DFT results

[r²SCAN] InVO2 [R-3m, rhombohedral], +4.5% [0001]/[1-100] shear strain: lowest optical-branch frequency at the BZ center (negative for an imaginary mode) = 60.15 cm⁻¹